* Y3Ag2Ga9 [Immm]: r2SCAN magnetic moment 0.00 Bohr magnetons per atom